Calculated properties

With WC, we obtain for Zr₅Nb₃Pd₂ (Amm2) (remark: doubtful: it includes the strain energy of another functional's geometry) an E_f of -0.1 eV atom⁻¹.
With r2SCAN+rVV10+SOC, we obtain for Zr₈HfTiGa₂ (I4/mmm) (remark: doubtful: it includes the strain energy of another functional's geometry) an E_f of -0.2 eV atom⁻¹.
Calculations on In₄AuSb₅ (Imm2) with HSE yield an E_f of -0.1 eV atom⁻¹.
With PET-MAD-S 1.6 (machine-learned potential), we obtain for MgCdS₂ (I4̄2d) an E_f of -1.3 eV atom⁻¹.
Calculations on Pt₅AlP (P4/mmm) with MACE-MPA-0 (machine-learned potential) yield an E_f of -0.6 eV atom⁻¹.
Calculations on In₃Al₂NSb₄ (R3m) with r²SCAN yield an E_f of -0.1 eV atom⁻¹.
Calculations on BaEu4Y (P4/mmm) with GGA-PBEsol yield an E_f of 0.0 eV atom⁻¹.
Calculations on YGa₄AlAs₆ (P3m1) with GGA-PBEsol yield an E_f of -0.4 eV atom⁻¹.
With GGA-PBEsol, we obtain for In₃P₂ (P3̄m1) an E_f of 0.1 eV atom⁻¹.
With AM05, we obtain for Cs2SnH6 (Fm-3m) (remark: doubtful: it includes the strain energy of another functional's geometry) an E_f of -0.2 eV atom⁻¹.
Calculations on CaBiBO₄ (C2/m) with DFT-LDA (remark: doubtful: it includes the strain energy of another functional's geometry) yield an E_f of -2.5 eV atom⁻¹.
With DFT-LDA, we obtain for CdMg₃O₄ (R3m) (remark: doubtful: it includes the strain energy of another functional's geometry) an E_f of -2.5 eV atom⁻¹.